Sr2AuSn (Amm2) by MACE-MPA-0 (machine-learned potential) (remark: doubtful: it relaxed to a cell whose proportions differ from the given one's by over 8%) -> bulk modulus K 30 GPa
Ti5Mn4Cu (P4/mmm) by MACE-MPA-0 (machine-learned potential) -> bulk modulus K 146 GPa
MgLaAgSi₂ (I4̄m2) by PET-MAD-S 1.6 (machine-learned potential) -> bulk modulus K 74 GPa
ScCr₅ (C2/m), in the ScMo₅ lattice by MACE-MPA-0 (machine-learned potential) -> bulk modulus K 18 GPa
KNaZn₃O₄ (Cm) by MACE-MPA-0 (machine-learned potential) -> bulk modulus K 73 GPa
Co₄Ag₃ (R3̄m) by EAM (force field) -> bulk modulus K 147 GPa
cadmium germanium phosphide chalcopyrite by r2SCAN -> bulk modulus K 74 GPa
LaYGeN₂O₂ (P3m1) by MACE-MPA-0 (machine-learned potential) (remark: doubtful: the cell is unstable against strain in DFT) -> bulk modulus K 106 GPa
ZrNiSi₂ (Pmn2₁) by SevenNet-0 (machine-learned potential) -> bulk modulus K 148 GPa
K₆H₂ClF₃ (Cm) by SevenNet-0 (machine-learned potential) -> bulk modulus K 19 GPa
Mg₅Ir₆Al (Immm) by r2SCAN -> bulk modulus K 169 GPa
Al₂SnS (I4̄2d) by r2SCAN -> bulk modulus K 57 GPa
MnFeCo₁₆ (C2/m) by MACE-MPA-0 (machine-learned potential) -> bulk modulus K 169 GPa
Ti₃Ni₅Al₄ (Pmm2) by MACE-MPA-0 (machine-learned potential) (remark: doubtful: it relaxed to a cell whose proportions differ from the given one's by over 8%) -> bulk modulus K 149 GPa
La₂Si₂O₇ (lanthanum disilicate) (P2₁) by PBEsol -> bulk modulus K 130 GPa
Hf6SnSi (Pm-3) by HSE06 -> bulk modulus K 118 GPa
VRuCoPt (Pmmm) by PBEsol -> bulk modulus K 293 GPa
Sc₄GaC₂Sb (P6̄m2) by PET-OMat-S (machine-learned potential) -> bulk modulus K 89 GPa
C5H4Cl2OS2 (C2/c), on the lattice of C5H4Br2OS2 by SevenNet-0+D3(BJ) (machine-learned potential) -> bulk modulus K 9 GPa
Y₂C (diyttrium carbide) (R3̄m) by HSE06 -> bulk modulus K 69 GPa
AuAlGeSe4 (I-4) by MACE-MPA-0 (machine-learned potential) -> bulk modulus K 34 GPa
Ir₈Li₃ZnGe₄ (I4/mmm), in the Co₈Li₃ZnGe₄ lattice by r2SCAN -> bulk modulus K 443 GPa
Ba₂SrCaS₄ (P1̄) by PET-OMat-S+D3(BJ) (machine-learned potential) -> bulk modulus K 50 GPa
Cd₂HgS₂Se (Imm2) by PET-MAD-S 1.6 (machine-learned potential) -> bulk modulus K 55 GPa